Calculated properties

Within LAK, hexagonal-diamond Ge (+1.2% biaxial strain parallel to (0001)) is found to have a strain-induced change in total energy of 3.561 meV atom⁻¹ and an avg. in-plane stress (+ = tension) of 1.882 GPa. Within DFT-PBEsol, CdHgS2 (P3m1) (-1.2% biaxial strain parallel to (10-10)) is found to have a strain-induced change in total energy of 1.898 meV atom⁻¹ and an avg. in-plane stress (+ = tension) of -0.925 GPa. Within PBEsol+D3(BJ), In3GaN4 (Pm) (+2% biaxial strain in (001), no Poisson relaxation) is found to have a strain-induced change in total energy of 10.84 meV atom⁻¹ and an avg. in-plane stress (+ = tension) of 5.756 GPa. MgGeN2 (R-3m) (uniaxial [0001] strain of -0.8%) was studied in DFT-PBE, where its strain-induced change in total energy equals 0.857 meV atom⁻¹ and its tension-positive uniaxial stress equals -3.304 GPa. Within PET-OMat-S+D3(BJ) (machine-learned potential), AlN (uniaxial [11-20] strain of +3.6%, laterally clamped) is found to have a strain-induced change in total energy of 15.38 meV atom⁻¹ and a tension-positive uniaxial stress of 12.70 GPa. Within DFT-PBE, LaYAl2O6 (R32) (-2.4% biaxial strain in the (0001) plane) is found to have a strain-induced change in total energy of 18.46 meV atom⁻¹ and an avg. in-plane stress (+ = tension) of -11.57 GPa. CdZn4S4Se (R3m) (-0.75% biaxial strain parallel to (0001)) was studied in PET-MAD-S 1.6 (machine-learned potential), where its strain-induced change in total energy equals 0.943 meV atom⁻¹ and its avg. in-plane stress (+ = tension) equals -0.973 GPa. Within PET-OMat-S (machine-learned potential), MnFe2Ni2 (P4/mmm) (uniaxial [001] strain of -2.25%, laterally clamped) is found to have a strain-induced change in total energy of 4.459 meV atom⁻¹ and a tension-positive uniaxial stress of -5.579 GPa. Within DFT-PBEsol, Ga3V3N8 (P-6) (+2% biaxial strain in (0001), no Poisson relaxation) is found to have a strain-induced change in total energy of 10.11 meV atom⁻¹ and an avg. in-plane stress (+ = tension) of 6.510 GPa. Within RPBE+D3, wurtzite GaN (P63mc) (+3% biaxial strain in the (0001) plane) is found to have a strain-induced change in total energy of 24.28 meV atom⁻¹ and an avg. in-plane stress (+ = tension) of 10.53 GPa. Within DFT-PBEsol, GeSi3O8 (Immm) (uniaxial [010] strain of -4.5%) (remark: doubtful) is found to have a strain-induced change in total energy of 31.16 meV atom⁻¹. Within GFN1-xTB (tight binding), zinc-blende InAs (F-43m) (+2.25% biaxial strain in the (110) plane) is found to have a strain-induced change in total energy of 6.408 meV atom⁻¹ and an avg. in-plane stress (+ = tension) of 1.661 GPa. WMo3Se3S3Te2 (Pm) (+4.5% biaxial strain in the (001) plane, other dimensions held) was studied in MACE-MPA-0+D3(BJ) (machine-learned potential), where its strain-induced change in total energy equals 49.66 meV atom⁻¹ and its avg. in-plane stress (+ = tension) equals 7.871 GPa. Mg2TiSiO6 (R3) (uniaxial [11-20] strain of +2.4%) was studied in PET-OMat-S (machine-learned potential), where its strain-induced change in total energy equals 4.683 meV atom⁻¹ and its tension-positive uniaxial stress equals 6.454 GPa. Within PET-OMat-S (machine-learned potential), Hf4Co7Ge6 (Im-3m) (-2.4% biaxial strain parallel to (110)) is found to have a strain-induced change in total energy of 18.71 meV atom⁻¹ and an avg. in-plane stress (+ = tension) of -9.013 GPa. Within CHGNet 0.3.0 (machine-learned potential), TaWTi2N4 (P3m1) (uniaxial [0001] strain of +2.4%, laterally clamped) is found to have a strain-induced change in total energy of 8.339 meV atom⁻¹ and a tension-positive uniaxial stress of 10.74 GPa. Within DFT-PBE, orthorhombic NiSi (Pnma) (-3% biaxial strain parallel to (001)) (remark: doubtful) is found to have a strain-induced change in total energy of 20.70 meV atom⁻¹. Within DFT-PBEsol, ReO3-type WO3 (+2.4% biaxial strain parallel to (001)) is found to have a strain-induced change in total energy of 30.49 meV atom⁻¹ and an avg. in-plane stress (+ = tension) of 14.26 GPa. Within DFT-PBE, ZrSiC2 (R3m) (+1.5% biaxial strain parallel to (0001)) is found to have a strain-induced change in total energy of 5.516 meV atom⁻¹ and an avg. in-plane stress (+ = tension) of 4.318 GPa. Within DFT-PBEsol, Al3GaSb4 (P-43m) (+1% biaxial strain in the (001) plane) is found to have a strain-induced change in total energy of 1.461 meV atom⁻¹ and an avg. in-plane stress (+ = tension) of 0.798 GPa. Within CHGNet 0.3.0 (machine-learned potential), a two-dimensional structure of HfTiSe4 (+0.75% equibiaxial in-plane strain) is found to have a strain-induced change in total energy of 0.389 meV atom⁻¹ and a mean in-plane 2D stress (positive = tensile) of 0.217 N/m. Ba2ZrTiO6 (P4/mmm) (uniaxial [001] strain of -2%) was studied in rigid-ion Morse (force field), where its strain-induced change in total energy equals 4.698 meV atom⁻¹ and its tension-positive uniaxial stress equals -5.631 GPa. Within rigid-ion Morse (force field), cubic SrTiO3 (Pm-3m) (shear strain of +0.75% between the [110] and [001] directions) is found to have a strain-induced change in total energy of 0.267 meV atom⁻¹ and a σ_shear of 0.944 GPa. CdZnSeTe (Pmm2) (+2% biaxial strain in (001), no Poisson relaxation) was studied in DFT (LDA), where its strain-induced change in total energy equals 7.344 meV atom⁻¹ and its avg. in-plane stress (+ = tension) equals 2.239 GPa.